Calculated properties

r2SCAN+rVV10 gives zinc cluster (n = 4) on a bare NiAl(110) substrate (lowest heaped or upright form) a smallest Zn-Zn separation within the cluster of 2.42 angstrom, a distance to the nearest surface Ni atom of 2.33 angstrom, a Σq_Bader over the cluster atoms of 0.08 e, a Hirshfeld net spin population N↑ − N↓ of the cluster of 0.0 μB and an adhesion energy of the cluster to the support, without cluster relaxation energy (positive = attractive) of 5.40 eV.

r2SCAN+rVV10 gives a 6-atom Zn cluster on Mo(110), with half a layer of O in threefold hollows (2×1) (lowest flat-lying form) (remark: the flat form isn't level) a smallest Zn-Zn separation within the cluster of 2.51 angstrom, a distance to the nearest surface O atom of 2.15 angstrom, a Σq_Bader over the cluster atoms of 0.89 e, a Hirshfeld net spin population N↑ − N↓ of the cluster of 0.0 μB and an adhesion energy of the cluster to the support, without cluster relaxation energy (positive = attractive) of 7.26 eV.